Q: What does DFT-PBEsol give for FeB-type TiSi (Pnma, No. 62) ((100)-plane biaxial strain: +0.8%) (remark: without LO-TO splitting)?
A: The highest Γ-point phonon frequency is 456 cm-1.

Task: estimate the rigid-ion Morse (force field) result for O4 Si1 Sr2 (I4/mmm, No. 139) (remark: without LO-TO splitting).
Answer: highest Γ-point phonon frequency 798 cm-1

Task: estimate the rev-vdW-DF2 result for Sr2In intermetallic (I4/mmm, No. 139) (remark: without LO-TO splitting).
Answer: highest Γ-point phonon frequency 108 cm-1

Task: estimate the DFT-r2SCAN result for Ag2HgGeTe4 (I-42m) (+1.5% biaxial strain in the (100) plane) (remark: without LO-TO splitting).
Answer: highest Γ-point phonon frequency 217 cm-1

Q: What does DFT-PBEsol give for BaCaBi2O4I2 (Amm2) (+2% biaxial strain in the (001) plane) (remark: without LO-TO splitting)?
A: The highest Γ-point phonon frequency is 504 cm-1.

Q: What does HSE12s give for IrPdCuGa intermetallic (F-43m, No. 216) (remark: without LO-TO splitting)?
A: The highest Γ-point phonon frequency is 217 cm-1.

Q: What does SevenNet-0 (machine-learned potential) give for TiAgZn (P-6m2) (remark: without LO-TO splitting)?
A: The highest Γ-point phonon frequency is 192 cm-1.

Q: What does DFT-r2SCAN give for HfIrCu intermetallic (Cmcm, No. 63) ((010)-plane biaxial strain: +0.8%) (remark: without LO-TO splitting)?
A: The highest Γ-point phonon frequency is 223 cm-1.

Q: What does optPBE-vdW give for antiperovskite Sr3SnO (Pm-3m, No. 221) (-1.6% [001] uniaxial strain) (remark: without LO-TO splitting)?
A: The highest Γ-point phonon frequency is 274 cm-1.

Q: What does DFT-HSE06 give for RuAu intermetallic (P4/nmm, No. 129) (cell parameters taken from NiAu) (remark: doubtful: it relaxed to a cell whose proportions differ from the given one's by over 8%; without LO-TO splitting)?
A: The highest Γ-point phonon frequency is 284 cm-1.

Task: estimate the DFT-PBEsol result for O3 Te1 (R-3c, No. 167) ((0001)-plane biaxial strain: -1%) (remark: without LO-TO splitting).
Answer: highest Γ-point phonon frequency 799 cm-1

Task: estimate the DFT-r2SCAN result for irarsite (IrAsS) (P213, No. 198) (remark: without LO-TO splitting).
Answer: highest Γ-point phonon frequency 393 cm-1